First-principles data

formula & space group & system & functional & remark & result & experiment \\
\hline
BaLaCuO2(BO3) & P4bm & (100) surface, on: cation & r²SCAN & - & adsorption energy of CO on a metal or metalloid ion -0.61 eV & - \\
Ba4Be4Ge19 & R3c & - & r²SCAN & - & formation energy -0.27 eV per atom & - \\
Mg$_{2}$Pt$_{4}$As & #123 & - & r²SCAN & - & shear modulus 66 GPa; Young's modulus 174 GPa & - \\
HgZn$_{2}$Ge$_{3}$I$_{12}$ & #6 & - & r²SCAN & - & formation energy -0.43 eV per atom & - \\
Tl$_{2}$TiF$_{6}$ & #166 & - & HSE06 & - & volume 18.4 Å³ per atom & - \\
Ba2SrBeO4 & C2/c & (001) surface, atoms: as cut & r²SCAN+rVV10 & - & semilocal ionisation energy 2.18 eV; semilocal electron affinity -1.10 eV & - \\
LaYCu$_{2}$O$_{2}$Se$_{2}$ & #51 & - & HSE06 & - & calculated least direct gap 2.36 eV; calculated band gap with spin-orbit coupling 2.28 eV; density 6.49 g/cm³; energy above competing phases 6 meV/atom & - \\
CaGe$_{2}$O$_{5}$ & #15 & - & r²SCAN & - & density 5.02 g/cm³; energy above competing phases 85 meV/atom; cohesive energy 5.21 eV/atom & CaGe2O5 (phase not stated): density 4.86 g/cm³ \\
CuAu$_{3}$(111) & #221 & - & RPBE & - & adsorption energy of COOH by RPBE 0.22 eV; adsorption energy of HCOO by RPBE -0.14 eV; adsorption energy of COOH less that of HCOO by RPBE 0.36 eV & - \\
NaBiSe$_{2}$ & #227 & - & r²SCAN+rVV10 & - & volume 26.3 Å³ per atom & - \\
CsSi$_{3}$P$_{3}$ & #12 & - & r²SCAN+rVV10 & - & bulk modulus 47 GPa & - \\
SrLaAlTiO6 & F-43m & (110) surface & r²SCAN & may be polar & surface energy 4.16 J/m² & - \\
TaV3Te2 & C2/m & - & PBEsol & - & bulk modulus 120 GPa & - \\
Ca$_{2}$Zr$_{3}$O$_{8}$(02-1) & #2 & - & r²SCAN & - & ionization potential 6.47 eV & - \\
Li$_{3}$BaCaPN$_{4}$ & #9 & - & r²SCAN & - & density 3.89 g/cm³; energy above competing phases 29 meV/atom; cohesive energy 4.09 eV/atom & - \\
Ho6Ni13Ga3 & P-3m1 & interstitial C & r²SCAN & 4f moments left out & binding energy of one added C atom -0.28 eV; volume that one added C atom takes up 10.0 Å³; change of the cell's net moment with one C atom added 0.00 μB & - \\
CsInSe$_{2}$ & #10 & no spin & r²SCAN+rVV10 & - & formation energy -1.01 eV per atom & - \\
BaSn$_{2}$Te$_{2}$ & #164 & - & r²SCAN+rVV10 & - & shear modulus 10 GPa; Young's modulus 27 GPa & - \\
Y4Sb3Te & Pmmm & - & r²SCAN+rVV10 & - & bulk modulus 67 GPa & - \\
Mg$_{6}$Pd$_{5}$HfBr$_{36}$ & #150 & - & r²SCAN & - & bulk modulus 13 GPa & - \\
NaTl$_{4}$Nb$_{3}$O$_{14}$ & #166 & - & r²SCAN & - & bulk modulus 148 GPa & - \\
yttrium gallium garnet (Y$_{3}$Ga$_{5}$O$_{12}$) & - & (110) slab & r²SCAN & - & surface energy 1.98 J/m² & - \\
PbSn2I6 & P-31m & In on Sn's site & r²SCAN+rVV10, against HSE06's band edges & relaxed again to a c axis 8% shorter than its try's & defect's donor level, below the conduction-band bottom 1.41 eV; defect's acceptor level, above the valence-band top 0.98 eV; defect's deepest level, from the nearer band edge 0.98 eV; peak energy of the acceptor's emission 0.77 eV; defect's classical barrier to capture 0.23 eV & - \\
PbGaF7 & C2/m & - & r²SCAN+rVV10 & - & shear modulus 49 GPa; Young's modulus 118 GPa & - \\
Sn$_{2}$(BF$_{4}$)F$_{3}$ & #62 & no spin & r²SCAN+rVV10 & - & calculated least direct gap 4.72 eV & - \\
Zr6In2C3Bi4 & C2/m & - & r²SCAN & - & formation energy -0.64 eV per atom & - \\
Li$_{5}$Zn$_{2}$GaN$_{4}$ & #82 & - & r²SCAN & - & density 4.30 g/cm³; energy above competing phases 16 meV/atom; cohesive energy 3.25 eV/atom & - \\
CuAu-ordered InGaP$_{2}$ & #115 & - & r²SCAN+rVV10 & - & volume 22.7 Å³ per atom & - \\
Zn$_{2}$GaO$_{2}$N & #36 & - & r²SCAN & - & net magnetic moment 0.00 μB per atom & - \\
Sb$_{8}$Se$_{9}$S$_{3}$ & #2 & - & G0W0@r²SCAN (with r²SCAN's spin-orbit coupling added) & - & calculated least direct gap by G0W0 with spin-orbit coupling 1.54 eV; calculated excess of the least direct gap over the band gap by G0W0 with spin-orbit coupling 0.08 eV & - \\
Pb$_{2}$IrO$_{6}$ & #136 & - & r²SCAN & the magnetic order is undecided & largest atomic moment 0.51 μB; magnetisation 0.11 T; size of the spin polarisation at Fermi level 59 %; lead of parallel spins over the best other order 3.6 meV per magnetic atom & - \\
Tl2OsO5 & P21/c & - & HSE06 & - & calculated least direct gap 1.27 eV & - \\